{"compound": "O in an interstitial site at the (11-21) twin boundary of WC-structured TaN", "system": "one solute atom per 0.66 nm²", "method": "PBEsol", "remark": "not checked against measurements", "effect of solute on work of separation, per solute atom, Rice-Wang (positive = cohesion-enhancing, negative = embrittling), without solute rearrangement to other surface sites [eV]": -3.12}
{"compound": "C diffusion along the Σ5 (001) twist grain boundary in bcc Mo", "method": "RPBE", "remark": "the same calculation in r2SCAN missed its lab check", "Q along [310] (formation + migration) [eV]": 1.81, "Q along [-130] (formation + migration) [eV]": 1.81, "change in diffusion activation energy from bulk to boundary (direction of lowest activation energy) [eV]": 0.57, "activation energy in the easiest direction minus the bulk value, plus the segregation energy [eV]": -2.12}